1. hydroxyl-terminated β-Ga2O3(010), 5.8 terminal OH and 5.8 bridging OH per nm², reaction O-H* + SiMe3(NMe2) → O-SiMe3* + HNMe2 (first ligand exchange), 1.37 nm² simulation cell: RPBE//r2SCAN+rVV10 (remark: not checked against measurements) adsorption energy before reaction (negative if bound) 0.11 eV, reaction energy (from the separated reactants to the separated products) -0.41 eV
2. F atom elimination from FSO3H upon gas-phase electron capture to leave the SO2(OH)⁻ anion, parent molecule: fluorosulfonic acid: CCSD(T)//ωB97X-D3(BJ) (remark: not checked against measurements) thermochemical threshold energy at 0 K 1.29 eV
3. bare CoSi2(111) slab whose topmost trilayer is Si–Co–Si, surface Si atom (bonded to 3 Co and 2 Si, and to C of the adsorbate; level with the adsorbate-free surface's top heavy atom) beside intact adsorbed hexafluoroacetylacetone (enol), at a coverage of 0.91/nm²: r2SCAN ΔSCF on r2SCAN+rVV10 geometries (remark: its lab check passed, but had no case like this) core-level Si 2p3/2 binding energy (from the Fermi level, calibrated to one measured line) 99.31 eV, core-level Si 2p3/2 binding-energy shift (relative to the substrate's own line) -0.08 eV, initial-state part of the Si 2p3/2 shift (relative to the substrate's own line) -0.14 eV, final-state (screening) part of the Si 2p3/2 shift (relative to the substrate's own line) 0.06 eV
4. amorphous indium-gallium oxide (1:1 In:Ga), Ga atom (neighbours O at 1.81, 1.83 and 1.83 Å; nearest metal Ga at 2.73 Å; 1.77 Å from the defect) at an O vacancy (charge +1; the missing O was bonded to 1 In and 2 Ga; nearest metals Ga at 1.7 Å, Ga at 1.8 Å, In at 2.5 Å, In at 3.5 Å and In at 3.8 Å): LAK on r2SCAN geometries (remark: not checked against measurements; a learned potential made the glass; the isotropic part lacks core polarization; this form is never the stable one in HSE06) isotropic ⁶⁹Ga hyperfine coupling 508 MHz, principal ⁶⁹Ga hyperfine value (smallest in size) 453 MHz, principal ⁶⁹Ga hyperfine value (middle in size) 457 MHz, principal ⁶⁹Ga hyperfine value (largest in size) 613 MHz
5. Cu [No. 225], interstitial oxygen atom paired with a substitutional sulfur atom on the copper site, supercell of 108 sites, pair distance 3.85 Å, 1 shared host neighbour, O with 6 neighbouring Cu: DFT (r2SCAN) change in the relaxation volume on pairing 0.2 Å³, largest displacement of a host atom 0.25 Å, Bader charge of O -1.14 e, shortest O-Cu distance 1.94 Å, Bader charge of S -0.75 e, shortest S-Cu distance 2.41 Å
6. clean c-TaN(100) substrate, distorted, after SiH2Cl2 adsorption, coverage 0.65 per nm², reacted: split into SiH2Cl (on Ta) and Cl (on Ta), 1 Si-Cl bond opened: r2SCAN+rVV10 (remark: this method missed its lab check; the thin slab distorts; the surface is metastable, as it has a lower form; other products may be lower) reactive adsorption energy from the gas (negative if exothermic) -3.13 eV
7. β-Si3N4(0001) with 6.0 NH2 and 6.0 NH per nm², band of the twist of CH2 bonded to two C (one mode per cell) at the reacting site after the step N-H* + Si(nPr)Cl3 → N-Si(nPr)Cl2* + HCl, 1.5 nm² cell: r2SCAN+rVV10 (remark: the product may have lower forms) share of the named motion in the band 71 %
8. SiC (polytype 3C, space group F-43m, dopant B, Si-site dopant occupancy 3.7%, concentration 1.8×10²¹ cm⁻³), periodically doped with neutral impurities, r2SCAN cell parameters from before doping, excluding SOC: DFT (r2SCAN) (remark: not checked against measurements) number of free holes per dopant 1
9. a-InGaZnO (In:Ga:Zn = 2:1:1), In atom (bonded to 5 O at 2.11 to 2.24 Å) (the lower in coupling of 2 such), pristine structure from quench run 2: DFT (r2SCAN) (remark: such values missed their lab check, which had only other elements; a learned potential made the glass) quadrupole coupling C_Q of ¹¹⁵In -168 MHz, field-gradient asymmetry η 0.78
10. O atom elimination from VOCl2 upon gas-phase electron capture to leave the VCl2⁻ anion: ωB97M-V//ωB97X-D3(BJ) (remark: not checked against measurements; unsure, as CCSD(T) disagrees) thermochemical threshold energy at 0 K 3.91 eV
11. single O atom inserted into amorphous Ti35Si22N43, one cell, ground-state site, nearby Ti at 1.94, 1.98, 2.05 and 2.39 Å: DFT (r2SCAN) (remark: a learned potential made the glass) Bader charge of O -1.25 e, rough partial volume of O 2.9 Å³, change in the cell's magnetic moment on adding O -2.04 μB, largest displacement of a host atom (one of N) 0.30 Å
12. anatase TiO2 with 1 Mg for Ti and 1 O vacancy in 8 formula units, lowest arrangement found, stress-free, space group Cm, the ideal anatase cell's axes a ≤ b: r2SCAN+rVV10 (remark: this method missed its lab check; the anatase cell is probably only metastable; the cell is polar, so this may be a frozen ferroelectric's response) soft-mode frequency along a 185 cm-1, soft-mode frequency along b 52 cm-1, soft-mode frequency along c 352 cm-1, soft-mode share of the ionic permittivity along a 0.15, soft-mode share of the ionic permittivity along b 0.27, soft-mode share of the ionic permittivity along c 0.29